Calculated properties

Calculations on SnTa2O6 (#60) (start: r²SCAN, carriers: holes) with G0W0 from r2SCAN yield a G₀W₀ quasiparticle hole mass in the direction of smallest mass of 2.64 m0, a maximum directional hole effective mass (G₀W₀) of 8.26 m0, an assured valence-band density of states effective mass in the G0W0 approximation of 2.53 m0, a G0W0 Fermi surface complexity factor for holes of 1.5 and an assured G₀W₀ valence-band complexity factor of 1.0. Calculations on RhIrSe3 (R-3) (start: HSE06, carriers: holes) with G0W0 from HSE06 yield a G₀W₀ quasiparticle hole mass in the direction of smallest mass of 0.48 m0, a maximum directional hole effective mass (G₀W₀) of 0.58 m0, an assured valence-band density of states effective mass in the G0W0 approximation of 0.47 m0, a G0W0 Fermi surface complexity factor for holes of 0.8 and an assured G₀W₀ valence-band complexity factor of 0.8.